compound; symmetry; system; method; mean atomic volume [Å³ per atom]
CSi3; #59; -; PET-OMAD-S (machine-learned potential); 14.7
Rh4CuAl3; #166; -; r²SCAN; 13.1
MnCo2Ni; I-4m2; -; PBEsol; 10.3
Ta2NbSiC4; #156; -; PBEsol; 13.0
TiFe3Al2; #123; ε_biax = -1.2% in the (001) plane; MS2; 12.0
Ti3MoRu3Co; #99; -; r²SCAN; 14.2
ZrNi2In3; P6/mmm; -; PET-OMat-S (machine-learned potential); 18.8
SrBiSbB2O7; #146; -; MACE-MPA-0 (machine-learned potential); 13.8